First-principles data

r2SCAN with HSE06's shift predicts that a-(HfO<sub>2</sub>)<sub>0.746</sub>(SiO<sub>2</sub>)<sub>0.135</sub>(TiO<sub>2</sub>)<sub>0.083</sub>(Al<sub>2</sub>O<sub>3</sub>)<sub>0.036</sub> (remark: a learned potential made the glass) has a computed optical band gap E<sub>g</sub> from the Tauc plot of 4.45 eV and a refractive index at a wavelength of 633 nm of 2.008.
r2SCAN with HSE06's shift predicts that amorphous Ge42Te38Se20 (remark: a learned potential made the glass; this method failed a lab check: Tauc gap, between like materials) has a computed optical band gap E<sub>g</sub> from the Tauc plot of 0.606 eV.
r2SCAN predicts that amorphous Ti58Hf37Ge5 oxide (remark: a learned potential made the glass) has a low-frequency dielectric constant of 22.7.
r2SCAN with HSE06's shift predicts that a-(SiO<sub>2</sub>)<sub>0.836</sub>(Al<sub>2</sub>O<sub>3</sub>)<sub>0.058</sub>(ZnO)<sub>0.106</sub> (remark: a learned potential made the glass) has a computed optical band gap E<sub>g</sub> from the Tauc plot of 5.75 eV and a refractive index at a wavelength of 633 nm of 1.506.
r2SCAN+rVV10 predicts that a-Zr<sub>0.92</sub>La<sub>0.08</sub>O<sub>1.627</sub>N<sub>0.222</sub> (remark: a learned potential made the glass) has a volumetric mass density of 5.645 g/cm^3, a tensile modulus of 140 GPa, an average cation coordination of 6.46, an avg. bond length of 2.175 Å and a per-atom formation energy of -3.42 eV/atom.
r2SCAN with HSE06's shift predicts that amorphous Al77Hf23 oxynitride with 49% N (remark: a learned potential made the glass) has a computed optical band gap E<sub>g</sub> from the Tauc plot of 3.75 eV and a refractive index at a wavelength of 633 nm of 2.055.
r2SCAN gives amorphous Ge23Te40Se37 (remark: a learned potential made the glass) a low-frequency dielectric constant of 13.2.
r2SCAN+rVV10 predicts that a-Ge<sub>19</sub>Si<sub>11</sub>As<sub>29</sub>Se<sub>41</sub> (remark: a learned potential made the glass) has a volumetric mass density of 4.239 g/cm^3, a tensile modulus of 24.9 GPa, a mean coordination number of 2.87, an avg. bond length of 2.410 Å and a per-atom formation energy of -0.128 eV/atom.
r2SCAN with HSE06's shift gives a-(Al<sub>2</sub>O<sub>3</sub>)<sub>0.25</sub>(SnO<sub>2</sub>)<sub>0.437</sub>(ZnO)<sub>0.312</sub> (remark: a learned potential made the glass) a refractive index at a wavelength of 633 nm of 1.920.
r2SCAN+rVV10 gives a-(Ta<sub>2</sub>O<sub>5</sub>)<sub>0.852</sub>(HfO<sub>2</sub>)<sub>0.148</sub> (remark: a learned potential made the glass) a volumetric mass density of 7.577 g/cm^3, a tensile modulus of 99.7 GPa, an average cation coordination of 5.61, an avg. bond length of 1.970 Å and a per-atom formation energy of -3.07 eV/atom.
r2SCAN with HSE06's shift gives a-(Al<sub>2</sub>O<sub>3</sub>)<sub>0.4</sub>(Ta<sub>2</sub>O<sub>5</sub>)<sub>0.138</sub>(TiO<sub>2</sub>)<sub>0.262</sub>(SiO<sub>2</sub>)<sub>0.2</sub> (remark: a learned potential made the glass) a computed optical band gap E<sub>g</sub> from the Tauc plot of 4.37 eV and a refractive index at a wavelength of 633 nm of 1.877.
r2SCAN with HSE06's shift gives a-(SiO<sub>2</sub>)<sub>0.764</sub>(CaO)<sub>0.188</sub>(P<sub>2</sub>O<sub>5</sub>)<sub>0.047</sub> (remark: a learned potential made the glass) a computed optical band gap E<sub>g</sub> from the Tauc plot of 7.15 eV and a refractive index at a wavelength of 633 nm of 1.521.
HSE06 predicts that a-Si<sub>0.69</sub>Al<sub>0.31</sub>O<sub>1.532</sub>N<sub>0.209</sub> (remark: a learned potential made the glass) has a computed E<sub>g</sub> (with band tails) of 4.95 eV.
r2SCAN+rVV10 gives a-Ge<sub>50</sub>Si<sub>20</sub>Se<sub>30</sub> (at.%) (remark: a learned potential made the glass) a volumetric mass density of 4.469 g/cm^3, a tensile modulus of 60.0 GPa, a mean coordination number of 3.40, an avg. bond length of 2.425 Å and a per-atom formation energy of -0.0275 eV/atom.
r2SCAN+rVV10 gives amorphous Ta94Ba6 oxide (remark: a learned potential made the glass) a volumetric mass density of 7.115 g/cm^3, a tensile modulus of 74.7 GPa, an average cation coordination of 5.78, an avg. bond length of 2.038 Å and a per-atom formation energy of -3.04 eV/atom.
r2SCAN with HSE06's shift predicts that amorphous As30Ge24Te46 (remark: a learned potential made the glass) has a refractive index at a wavelength of 1550 nm of 4.155.
r2SCAN+rVV10 gives a-(Al<sub>2</sub>O<sub>3</sub>)<sub>0.44</sub>(MgO)<sub>0.507</sub>(Ta<sub>2</sub>O<sub>5</sub>)<sub>0.052</sub> (remark: a learned potential made the glass) a volumetric mass density of 3.653 g/cm^3, a tensile modulus of 140 GPa, an average cation coordination of 4.69, an avg. bond length of 1.897 Å and a per-atom formation energy of -3.13 eV/atom.
r2SCAN gives a-(SnO<sub>2</sub>)<sub>0.54</sub>(MgO)<sub>0.3</sub>(ZnO)<sub>0.16</sub> (remark: a learned potential made the glass) a low-frequency dielectric constant of 13.5.
r2SCAN+rVV10 gives amorphous Sb22Te78 (remark: a learned potential made the glass) a volumetric mass density of 5.897 g/cm^3, a tensile modulus of 20.9 GPa, a mean coordination number of 2.52, an avg. bond length of 2.899 Å and a per-atom formation energy of 0.0538 eV/atom.
r2SCAN with HSE06's shift gives a-Si<sub>35</sub>B<sub>49</sub>H<sub>16</sub> (at.%, ρ = 2.037 g/cm³) (remark: a learned potential made the glass; this method failed a lab check: refractive index) a refractive index at a wavelength of 633 nm of 3.320.
r2SCAN predicts that Co<sub>46</sub>Fe<sub>37</sub>Y<sub>17</sub> amorphous alloy (remark: a learned potential made the glass) has a volumetric mass density of 7.170 g/cm^3, a mean coordination number of 12.3, an avg. bond length of 2.722 Å and a per-atom formation energy of 0.0327 eV/atom.
r2SCAN+rVV10 predicts that amorphous Ge39Si30Se31 (remark: a learned potential made the glass) has a volumetric mass density of 4.180 g/cm^3, a tensile modulus of 57.6 GPa, a mean coordination number of 3.38, an avg. bond length of 2.411 Å and a per-atom formation energy of -0.0298 eV/atom.
r2SCAN predicts that a-Si<sub>0.73</sub>Al<sub>0.27</sub>O<sub>0.728</sub>N<sub>0.758</sub> (remark: a learned potential made the glass) has a low-frequency dielectric constant of 7.55.
r2SCAN with HSE06's shift gives amorphous Si70B16Mg14 oxynitride with 69% N (remark: a learned potential made the glass) a computed optical band gap E<sub>g</sub> from the Tauc plot of 4.42 eV and a refractive index at a wavelength of 633 nm of 1.889.
HSE06 predicts that a-Ge<sub>18</sub>Si<sub>11</sub>As<sub>27</sub>Te<sub>36.1</sub>Se<sub>7.9</sub> (remark: a learned potential made the glass) has a computed electronic band gap ignoring tail states of 1.57 eV.
r2SCAN predicts that a-Si<sub>0.71</sub>Al<sub>0.29</sub>O<sub>1.172</sub>N<sub>0.456</sub> (remark: a learned potential made the glass) has a low-frequency dielectric constant of 6.46.
r2SCAN with HSE06's shift predicts that a-(Ga<sub>2</sub>O<sub>3</sub>)<sub>0.905</sub>(GeO<sub>2</sub>)<sub>0.095</sub> (remark: a learned potential made the glass) has a refractive index at a wavelength of 633 nm of 1.886.
r2SCAN with HSE06's shift predicts that amorphous Ta78Hf13Zr9 oxide (remark: a learned potential made the glass) has a computed optical band gap E<sub>g</sub> from the Tauc plot of 4.70 eV and a refractive index at a wavelength of 633 nm of 2.142.
r2SCAN with HSE06's shift predicts that amorphous Si70Al30 oxynitride with 32% N (remark: a learned potential made the glass) has a computed optical band gap E<sub>g</sub> from the Tauc plot of 5.57 eV and a refractive index at a wavelength of 633 nm of 1.713.
r2SCAN predicts that a-Si<sub>0.59</sub>Sr<sub>0.24</sub>B<sub>0.17</sub>O<sub>0.607</sub>N<sub>0.712</sub> (remark: a learned potential made the glass) has a low-frequency dielectric constant of 8.68.
r2SCAN+rVV10 predicts that amorphous Al53Ta36La11 oxide (remark: a learned potential made the glass) has a volumetric mass density of 5.640 g/cm^3, a tensile modulus of 111 GPa, an average cation coordination of 5.28, an avg. bond length of 1.980 Å and a per-atom formation energy of -3.21 eV/atom.
r2SCAN+rVV10 gives a-Al<sub>0.58</sub>Hf<sub>0.25</sub>Sr<sub>0.11</sub>Zr<sub>0.06</sub>O<sub>0.751</sub>N<sub>0.566</sub> (remark: a learned potential made the glass) a volumetric mass density of 5.361 g/cm^3, a tensile modulus of 142 GPa, an average cation coordination of 4.90, an avg. bond length of 2.065 Å and a per-atom formation energy of -2.50 eV/atom.